NiCoO3 [Fddd] / r²SCAN+U / modulus of rigidity: 76 GPa / E: 192 GPa
Al3WO6 [R32] / r2SCAN / mean atomic volume: 9.2 Å^3/atom
B5C2 [Aea2] / r2SCAN / E_form: -0.11 eV per atom
monoclinic Bi₂PN [P2₁, no. 4] / r²SCAN+rVV10 / mean atomic volume: 24.5 Å^3/atom
Tc4CN [P-6m2] / r2SCAN / mean atomic volume: 11.2 Å^3/atom
(111)-oriented cubic cobalt vanadium silicide Co₂VSi surface [Fm3̄m, no. 225] / r2SCAN / surface energy: 2.73 J m⁻²
TiIr2O5 [Cc] / HSEsol / theoretical smallest direct gap: 2.04 eV / theoretical Eg (with SOC): 1.93 eV / mass density: 10.07 g cm⁻³ / formation energy ΔEcp relative to the most competing phases: 142 meV atom⁻¹
(022̄1)-oriented trigonal niobium chromium arsenide NbCrAs₂ surface [P3̄m1, no. 164] / r2SCAN / WF: 4.59 eV
antiperovskite Mn₃CuN / the RPA on formation and cohesion (on r²SCAN's orbitals) (remark: from α-Mn) / RPA energy of formation ΔEf: -0.22 eV per atom
monoclinic vanadium ruthenium boride VRu₂B [P2₁/c, no. 14] / r2SCAN / mass density: 9.48 g cm⁻³ / formation energy ΔEcp relative to the most competing phases: 88 meV atom⁻¹ / cohesive energy (E_coh): 6.23 eV per atom / density of states at the Fermi energy: 0.68 per eV per atom
hexagonal FeRu intermetallic [P6̄m2, no. 187], (101̄1) face / r2SCAN / surface energy: 2.63 J m⁻²
Na2SrNi2O6 [C2/c] / r²SCAN+U / mean atomic volume: 11.7 Å^3/atom